Within DD-PBE0 + transition-state theory with r2SCAN prefactors, a substitutional fluorine impurity (F_O) in an amorphous oxide of In and Zn in the atomic ratio 2:1 (site mean) (remark: a learned potential made the glass; not checked against measurements; a lower hop is often missed; one hop doesn't show how mobile it is) is found to have a log10 Γ for the lowest-barrier hop of F to another site, Γ in s⁻¹, q = +1, 100 °C of -3.8, a log10 Γ for the lowest-barrier hop of F to another site, Γ in s⁻¹, q = +1, 250 °C of 1.2 and a log10 Γ for the lowest-barrier hop of F to another site, Γ in s⁻¹, q = +1, 400 °C of 3.9.
Within HSE06 (relaxed in HSE06) + transition-state theory with r2SCAN prefactors, O2 as a molecular interstitial in an amorphous oxide with cation composition In:Ga = 1:2 (average over sites adjacent to voids) (remark: a learned potential made the glass; not checked against measurements; it may sooner change its charge at most sites; a lower hop is often missed; one hop doesn't show how mobile it is) is found to have a log10 of the lowest-energy-barrier O2 hop rate per second at 100 °C (charge 0) of -9.2, a log10 of the lowest-energy-barrier O2 hop rate per second at 250 °C (charge 0) of -3.1 and a log10 of the lowest-energy-barrier O2 hop rate per second at 400 °C (charge 0) of 0.3.
an O vacancy holding two H in amorphous InGaZnO4 (cooled at 270 K/ps) (mean over sites) was studied in HISS + transition-state theory with r2SCAN prefactors (remark: a learned potential made the glass; not checked against measurements; in r2SCAN it would probably ionise first at some sites), where its log10 of the lowest-barrier hop rate per second, two H on metals → one H on metal + hydroxyl, charge 0, 100 °C equals -5.9, its log10 of the lowest-barrier hop rate per second, two H on metals → one H on metal + hydroxyl, charge 0, 250 °C equals -0.4 and its log10 of the lowest-barrier hop rate per second, two H on metals → one H on metal + hydroxyl, charge 0, 400 °C equals 2.7.
an O vacancy in amorphous In-Nb oxide (In:Nb = 5:1) (mean over sites) was studied in HSE06 + transition-state theory with r2SCAN prefactors (remark: a learned potential made the glass; not checked against measurements; leaves out hops that are too fast for the theory, which lowers the mean), where its log10 vacancy hopping rate [s⁻¹], lowest-Ea jump, charge +2, 100 °C equals 5.0, its log10 vacancy hopping rate [s⁻¹], lowest-Ea jump, charge +2, 250 °C equals 6.9 and its log10 vacancy hopping rate [s⁻¹], lowest-Ea jump, charge +2, 400 °C equals 8.2.
Within HISS + transition-state theory with r2SCAN prefactors, a single H trapped at an O vacancy in amorphous In–Zn–O with an In:Zn cation ratio of 5:1 (site mean) (remark: a learned potential made the glass; not checked against measurements; only 10 of 21 sites gave a value; in r2SCAN it would probably ionise first at most sites) is found to have a lg(k/s⁻¹) for the lowest-barrier H jump from metal to metal at 400 °C in charge state +1 of 1.0.
Within DD-PBE0 + transition-state theory with r2SCAN prefactors, an interstitial N2 molecule in amorphous In-Ga-Zn oxide (In:Ga:Zn = 2:2:1) (mean over sites beside voids) (remark: a learned potential made the glass; not checked against measurements; a lower hop is often missed; one hop doesn't show how mobile it is) is found to have a log10 of the lowest-energy-barrier N2 hop rate per second at 100 °C (charge 0) of -4.4, a log10 of the lowest-energy-barrier N2 hop rate per second at 250 °C (charge 0) of 0.5 and a log10 of the lowest-energy-barrier N2 hop rate per second at 400 °C (charge 0) of 3.1.
Within r2SCAN + transition-state theory, fluorine interstitial (F_i) in a-In-Ga-Zn-O with In:Ga:Zn = 3:1:1 (site mean) (remark: a learned potential made the glass; not checked against measurements; a lower hop is often missed; one hop doesn't show how mobile it is) is found to have a log10 Γ for the lowest-barrier hop of F to another site, Γ in s⁻¹, q = -1, 100 °C of 1.3, a log10 Γ for the lowest-barrier hop of F to another site, Γ in s⁻¹, q = -1, 250 °C of 4.6 and a log10 Γ for the lowest-barrier hop of F to another site, Γ in s⁻¹, q = -1, 400 °C of 6.5.
interstitial F in amorphous Ga-Zn oxide (Ga:Zn = 2:1) (mean over sites) was studied in HSE06 (relaxed in HSE06) + transition-state theory with r2SCAN prefactors (remark: a learned potential made the glass; not checked against measurements; a lower hop is often missed; one hop doesn't show how mobile it is; leaves out hops that are too fast for the theory, which lowers the mean), where its log10 Γ for the lowest-barrier hop of F to another site, Γ in s⁻¹, q = -1, 100 °C equals 2.4, its log10 Γ for the lowest-barrier hop of F to another site, Γ in s⁻¹, q = -1, 250 °C equals 5.3 and its log10 Γ for the lowest-barrier hop of F to another site, Γ in s⁻¹, q = -1, 400 °C equals 6.9.